First-principles data

Crystal  Symmetry  System  Method  Result
Pt₂Pd₈Bi(100)  C2/m, no. 12  thickness t = 20.7 Å  PET-OMAD-S (machine-learned potential)  surface formation energy 2.1 J/m2
Ti₄VN₄  I4/m, no. 87  -  GGA-PBEsol  lowest zone-center optical phonon frequency (negative if imaginary) 242.9 1/cm